Calculated properties

r²SCAN+rVV10 gives ferroferric oxide in I41/amd, tetragonal an electronic density of states near the Fermi level (within about 0.4 eV) of 0.473 states/eV per atom, a spin polarization near the Fermi level of -99.90 % and a largest atomic spin magnetic moment of 3.962 μB. As measured, Fe3O4 (Fd-3m) has an ordered moment of 3.82 μB (for Fe, A site, polarized neutron diffraction).

rVV10+SOC predicts that a thin film exposing the (111) face of vanadium (about 8 Å thick, with Ta for the outermost V) has an electronic density of states near the Fermi level (within about 0.2 eV) of 1.521 states/eV per atom.

optB86b-vdW predicts that a nanosheet of TaPt2SSe5 in Cm, monoclinic (2 layers) (remark: doubtful) has a work function φ of 4.55 eV.

PBEsol gives neutral Ge on the Ni site (next to 4 Ge and 8 Ni) in FeNi6Ge in P4/mmm, tetragonal (32-atom cell) an average outward relaxation of the first-neighbor shell around the defect of 0.025 Å and a largest host-atom relaxation distance of 0.138 Å.

PBEsol gives a Zr atom occupying a Ta lattice site (site 1 of 2) in Bi4Ta2O11 in P-1, triclinic (1 in 4) a net spin magnetisation per cell of 1 μB and a largest atomic spin magnetic moment of 0.161 μB.

r²SCAN0 gives Rb3LaCl6 in R-3, rhombohedral a calculated largest eigenvalue gap in the neighborhood of the Fermi level of 7.602 eV and a calculated gap between the highest occupied and lowest unoccupied levels of 7.602 eV.

r2SCAN gives a neutral Ru vacancy in RuAsO4 in I41md, tetragonal (24-atom cell, from the pure elements) an E_form of 3.50 eV.

r2SCAN predicts that the (110) surface of Ta4WMo5 in P4/mmm (4.5 Å film) has a calculated E_gap of 0.00 eV.

OFR2 predicts that a neutral Sb vacancy in Zr4Sb2AsP in P-3m1 (32-atom cell, from the pure elements) (remark: doubtful: it includes the strain energy of another functional's geometry) has an E_form of 3.59 eV.

PBEsol predicts that a thin film exposing the (110) face of CrZn4 (about 13 Å thick ({210} on the underlying cubic axes), with Ag for the outermost Zn) has an electronic density of states near the Fermi level (within about 0.2 eV) of 0.373 states/eV per atom and a spin polarization near the Fermi level of -9.04 %.

rev-vdW-DF2 predicts that La substituting for Ta in TaCo2Al in Fm-3m (1 in 8) (remark: doubtful: it includes the strain energy of another functional's geometry) has a substitutional energy of 1.92 eV.

PBEsol predicts that CoNiCu5 in C2/c, monoclinic has a net magnetic moment μ of 0.24 μB per atom.

PBEsol+DMFT predicts that neutral Y on the La site in LaYCo2 in Amm2, orthorhombic (28-atom cell) has a maximum PM-phase persistent d-shell moment of 0.259 μB and a largest instantaneous d-shell moment m_inst of 1.461 μB.

r2SCAN predicts that the (110) surface of La4AgIn in P4/mmm (5.5 Å film) has a mean NN distance of 3.186 Å, a slab thickness between the outermost nuclei of 3.302 Å and a shortest nearest-neighbor distance of 3.079 Å.

vdW-DF3-opt2 predicts that TaMoNiAl(110) surface in F-43m, cubic (8.7 Å film) has a work function φ of 4.64 eV.

r2SCAN gives FePt2(001) surface in I4/mmm, tetragonal (17.0 Å film) an electronic density of states near the Fermi level (within about 0.2 eV) of 0.618 states/eV per atom, a spin polarization near the Fermi level of -43.99 %, a largest atomic spin magnetic moment of 3.390 μB and an orbital moment of the most magnetic element of 0.034 μB.